HSE06 hybrid DFT predicts that indium substituting for germanium in a free-standing black-phosphorus-like puckered GeS monolayer (remark: a lower bound, as the guest's own compounds aren't counted; not checked against measurements) has a formation energy when neutral (Ge-rich, with In from solid In) of 0.19 eV and a formation energy when neutral (S-rich, with In from solid In) of -0.25 eV.